formula & space group & method & result & measured \\
\hline
EuGa2As2O7 & R32, no. 155 & r²SCAN+SOC & magnetocrystalline anisotropy constant 0.21 MJ/m³; magnetocrystalline anisotropy energy 0.26 meV per magnetic atom & - \\
Cs2PbMnF6 (cesium lead manganese fluoride) & Fm-3m, no. 225 & r²SCAN+SOC & magnetocrystalline anisotropy constant -0.030 MJ/m³; magnetocrystalline anisotropy energy -0.036 meV per magnetic atom & - \\
FeCo3Al4 & P4/mmm & r²SCAN+SOC & magnetocrystalline anisotropy constant -0.078 MJ/m³; magnetocrystalline anisotropy energy -0.011 meV per magnetic atom & - \\
Rh-Pd-Pt compound Rh2Pd3Pt2 & P-1, no. 2 & r²SCAN+SOC & magnetocrystalline anisotropy constant 1.73 MJ/m³; magnetocrystalline anisotropy energy 0.56 meV per magnetic atom; anisotropy field B_a 8.5 T; magnetic hardness parameter √(K/(μ₀M_s²)) 2.88; theoretical limit of the magnetic energy product (BH)_max 52 kJ/m³ & - \\
BaRu2O6 (barium ruthenium oxide) & Pbam, no. 55 & r²SCAN+SOC & magnetocrystalline anisotropy constant 0.36 MJ/m³; magnetocrystalline anisotropy energy 0.13 meV per magnetic atom & - \\
Fe-Al compound Fe3Al & P6_3/mmc, no. 194 & r²SCAN+SOC & magnetocrystalline anisotropy constant -0.79 MJ/m³; magnetocrystalline anisotropy energy -0.080 meV per magnetic atom & Fe3Al (D03, Fm-3m): magnetic anisotropy constant -0.019 MJ/m³ (80 K, ordered) \\
NaLiMnCl6 (sodium lithium manganese chloride) & P312, no. 149 & r²SCAN+SOC & magnetocrystalline anisotropy constant -0.0086 MJ/m³; magnetocrystalline anisotropy energy -0.011 meV per magnetic atom & - \\
Co2InGa & P4/mmm & r²SCAN+SOC & magnetocrystalline anisotropy constant 0.50 MJ/m³; magnetocrystalline anisotropy energy 0.084 meV per magnetic atom & - \\